Computed values

According to PET-MAD, harmonic, on a structure that the potential relaxed and DFT didn't, HfZr2N4 in Pnma has a minimum optical mode frequency at Γ from a machine-learning force field (MLFF, imaginary modes negative) of 59 cm⁻¹, a maximum phonon frequency at Γ from a machine-learned interatomic potential (no NAC) of 773 cm⁻¹, a lowest vibrational wavenumber among modes that double the unit cell (machine-learned force field, negative when imaginary) of 38 cm⁻¹, a largest imaginary phonon frequency from a machine-learning potential (given as negative, 0 if none) of 0 cm⁻¹, a MLIP maximum phonon frequency of 773 cm⁻¹ and a first moment of the normalised phonon DOS from a machine-learned potential of 371 cm⁻¹.

At the PET-OMat, harmonic, on a structure that the potential relaxed and DFT didn't level, Y2Mn2O5 in P-3m1, no. 164 shows a minimum optical mode frequency at Γ from a machine-learning force field (MLFF, imaginary modes negative) of 88 cm⁻¹, a maximum phonon frequency at Γ from a machine-learned interatomic potential (no NAC) of 510 cm⁻¹, a lowest vibrational wavenumber among modes that double the unit cell (machine-learned force field, negative when imaginary) of 46 cm⁻¹, a largest imaginary phonon frequency from a machine-learning potential (given as negative, 0 if none) of 0 cm⁻¹, a MLIP maximum phonon frequency of 580 cm⁻¹ and a first moment of the normalised phonon DOS from a machine-learned potential of 281 cm⁻¹.

According to PET-MAD, harmonic, on a structure that the potential relaxed and DFT didn't, Zn2AlO2(AsO4) in Aem2 has a minimum optical mode frequency at Γ from a machine-learning force field (MLFF, imaginary modes negative) of 81 cm⁻¹, a maximum phonon frequency at Γ from a machine-learned interatomic potential (no NAC) of 892 cm⁻¹, a lowest vibrational wavenumber among modes that double the unit cell (machine-learned force field, negative when imaginary) of 54 cm⁻¹, a largest imaginary phonon frequency from a machine-learning potential (given as negative, 0 if none) of 0 cm⁻¹, a MLIP maximum phonon frequency of 927 cm⁻¹ and a first moment of the normalised phonon DOS from a machine-learned potential of 397 cm⁻¹.

According to PET-OMat, harmonic, on a structure that the potential relaxed and DFT didn't, YNi2F7 in P21, no. 4 has a minimum optical mode frequency at Γ from a machine-learning force field (MLFF, imaginary modes negative) of 31 cm⁻¹, a maximum phonon frequency at Γ from a machine-learned interatomic potential (no NAC) of 515 cm⁻¹, a lowest vibrational wavenumber among modes that double the unit cell (machine-learned force field, negative when imaginary) of 16 cm⁻¹, a largest imaginary phonon frequency from a machine-learning potential (given as negative, 0 if none) of 0 cm⁻¹, a MLIP maximum phonon frequency of 541 cm⁻¹ and a first moment of the normalised phonon DOS from a machine-learned potential of 268 cm⁻¹.

According to PET-MAD, harmonic, on a structure that the potential relaxed and DFT didn't, Pt4CuSb3 in P63/mmc has a minimum optical mode frequency at Γ from a machine-learning force field (MLFF, imaginary modes negative) of 48 cm⁻¹, a maximum phonon frequency at Γ from a machine-learned interatomic potential (no NAC) of 205 cm⁻¹, a lowest vibrational wavenumber among modes that double the unit cell (machine-learned force field, negative when imaginary) of 27 cm⁻¹, a largest imaginary phonon frequency from a machine-learning potential (given as negative, 0 if none) of 0 cm⁻¹, a MLIP maximum phonon frequency of 205 cm⁻¹ and a first moment of the normalised phonon DOS from a machine-learned potential of 117 cm⁻¹.

At the a learned potential, harmonic, on a structure that the potential relaxed and DFT didn't level, Sc2GeS5 in C2/m, no. 12 shows a minimum optical mode frequency at Γ from a machine-learning force field (MLFF, imaginary modes negative) of 72 cm⁻¹, a maximum phonon frequency at Γ from a machine-learned interatomic potential (no NAC) of 461 cm⁻¹, a lowest vibrational wavenumber among modes that double the unit cell (machine-learned force field, negative when imaginary) of 40 cm⁻¹, a largest imaginary phonon frequency from a machine-learning potential (given as negative, 0 if none) of 0 cm⁻¹, a MLIP maximum phonon frequency of 464 cm⁻¹ and a first moment of the normalised phonon DOS from a machine-learned potential of 239 cm⁻¹.

According to PET-MAD, harmonic, on a structure that the potential relaxed and DFT didn't, LaScC2 in C2/m, no. 12 has a minimum optical mode frequency at Γ from a machine-learning force field (MLFF, imaginary modes negative) of 76 cm⁻¹, a maximum phonon frequency at Γ from a machine-learned interatomic potential (no NAC) of 1546 cm⁻¹, a lowest vibrational wavenumber among modes that double the unit cell (machine-learned force field, negative when imaginary) of 41 cm⁻¹, a largest imaginary phonon frequency from a machine-learning potential (given as negative, 0 if none) of 0 cm⁻¹, a MLIP maximum phonon frequency of 1546 cm⁻¹ and a first moment of the normalised phonon DOS from a machine-learned potential of 311 cm⁻¹.

At the PET-MAD, harmonic, on a structure that the potential relaxed and DFT didn't level, BiAuO(SO4) in P21/c shows a minimum optical mode frequency at Γ from a machine-learning force field (MLFF, imaginary modes negative) of 31 cm⁻¹, a maximum phonon frequency at Γ from a machine-learned interatomic potential (no NAC) of 1161 cm⁻¹, a lowest vibrational wavenumber among modes that double the unit cell (machine-learned force field, negative when imaginary) of 18 cm⁻¹, a largest imaginary phonon frequency from a machine-learning potential (given as negative, 0 if none) of 0 cm⁻¹, a MLIP maximum phonon frequency of 1212 cm⁻¹ and a first moment of the normalised phonon DOS from a machine-learned potential of 396 cm⁻¹.

At the PET-MAD, harmonic, on a structure that the potential relaxed and DFT didn't level, BaSrGa2Se5 in Pbca, no. 61 shows a minimum optical mode frequency at Γ from a machine-learning force field (MLFF, imaginary modes negative) of 40 cm⁻¹, a maximum phonon frequency at Γ from a machine-learned interatomic potential (no NAC) of 286 cm⁻¹, a lowest vibrational wavenumber among modes that double the unit cell (machine-learned force field, negative when imaginary) of 37 cm⁻¹, a largest imaginary phonon frequency from a machine-learning potential (given as negative, 0 if none) of 0 cm⁻¹, a MLIP maximum phonon frequency of 286 cm⁻¹ and a first moment of the normalised phonon DOS from a machine-learned potential of 134 cm⁻¹.

According to PET-MAD, harmonic, on a structure that the potential relaxed and DFT didn't, Pt3P4 in Cc, no. 9 has a minimum optical mode frequency at Γ from a machine-learning force field (MLFF, imaginary modes negative) of 19 cm⁻¹, a maximum phonon frequency at Γ from a machine-learned interatomic potential (no NAC) of 475 cm⁻¹, a lowest vibrational wavenumber among modes that double the unit cell (machine-learned force field, negative when imaginary) of -15 cm⁻¹, a largest imaginary phonon frequency from a machine-learning potential (given as negative, 0 if none) of -15 cm⁻¹ and a MLIP maximum phonon frequency of 477 cm⁻¹.

At the PET-MAD, harmonic, on a structure that the potential relaxed and DFT didn't level, Ge2S3F2 in C2221, no. 20 shows a minimum optical mode frequency at Γ from a machine-learning force field (MLFF, imaginary modes negative) of 13 cm⁻¹, a maximum phonon frequency at Γ from a machine-learned interatomic potential (no NAC) of 847 cm⁻¹, a lowest vibrational wavenumber among modes that double the unit cell (machine-learned force field, negative when imaginary) of 6 cm⁻¹, a largest imaginary phonon frequency from a machine-learning potential (given as negative, 0 if none) of 0 cm⁻¹, a MLIP maximum phonon frequency of 847 cm⁻¹ and a first moment of the normalised phonon DOS from a machine-learned potential of 261 cm⁻¹.

According to PET-MAD, harmonic, on a structure that the potential relaxed and DFT didn't, YZnGaO4 in Pnma has a minimum optical mode frequency at Γ from a machine-learning force field (MLFF, imaginary modes negative) of 61 cm⁻¹, a maximum phonon frequency at Γ from a machine-learned interatomic potential (no NAC) of 707 cm⁻¹, a lowest vibrational wavenumber among modes that double the unit cell (machine-learned force field, negative when imaginary) of 43 cm⁻¹, a largest imaginary phonon frequency from a machine-learning potential (given as negative, 0 if none) of 0 cm⁻¹, a MLIP maximum phonon frequency of 729 cm⁻¹ and a first moment of the normalised phonon DOS from a machine-learned potential of 326 cm⁻¹.

At the PET-MAD, harmonic, on a structure that the potential relaxed and DFT didn't level, Ba3Sc2P4 in Pnna shows a minimum optical mode frequency at Γ from a machine-learning force field (MLFF, imaginary modes negative) of -41 cm⁻¹, a maximum phonon frequency at Γ from a machine-learned interatomic potential (no NAC) of 376 cm⁻¹, a lowest vibrational wavenumber among modes that double the unit cell (machine-learned force field, negative when imaginary) of -31 cm⁻¹, a largest imaginary phonon frequency from a machine-learning potential (given as negative, 0 if none) of -41 cm⁻¹ and a MLIP maximum phonon frequency of 379 cm⁻¹.

According to PET-OMat, harmonic, on a structure that the potential relaxed and DFT didn't, CaMnO(SeO3) in C2, no. 5 has a minimum optical mode frequency at Γ from a machine-learning force field (MLFF, imaginary modes negative) of 35 cm⁻¹, a maximum phonon frequency at Γ from a machine-learned interatomic potential (no NAC) of 801 cm⁻¹, a lowest vibrational wavenumber among modes that double the unit cell (machine-learned force field, negative when imaginary) of 19 cm⁻¹, a largest imaginary phonon frequency from a machine-learning potential (given as negative, 0 if none) of 0 cm⁻¹, a MLIP maximum phonon frequency of 816 cm⁻¹ and a first moment of the normalised phonon DOS from a machine-learned potential of 307 cm⁻¹.

At the PET-OMat, harmonic, on a structure that the potential relaxed and DFT didn't level, Sc3Ge2 in I4/mcm, no. 140 shows a minimum optical mode frequency at Γ from a machine-learning force field (MLFF, imaginary modes negative) of 63 cm⁻¹, a maximum phonon frequency at Γ from a machine-learned interatomic potential (no NAC) of 324 cm⁻¹, a lowest vibrational wavenumber among modes that double the unit cell (machine-learned force field, negative when imaginary) of 36 cm⁻¹, a largest imaginary phonon frequency from a machine-learning potential (given as negative, 0 if none) of 0 cm⁻¹, a MLIP maximum phonon frequency of 324 cm⁻¹ and a first moment of the normalised phonon DOS from a machine-learned potential of 168 cm⁻¹.

At the PET-MAD, harmonic, on a structure that the potential relaxed and DFT didn't level, Au2InSn2Si3 in P-3m1 shows a minimum optical mode frequency at Γ from a machine-learning force field (MLFF, imaginary modes negative) of 5 cm⁻¹, a maximum phonon frequency at Γ from a machine-learned interatomic potential (no NAC) of 506 cm⁻¹, a lowest vibrational wavenumber among modes that double the unit cell (machine-learned force field, negative when imaginary) of 2 cm⁻¹, a largest imaginary phonon frequency from a machine-learning potential (given as negative, 0 if none) of 0 cm⁻¹, a MLIP maximum phonon frequency of 506 cm⁻¹ and a first moment of the normalised phonon DOS from a machine-learned potential of 177 cm⁻¹.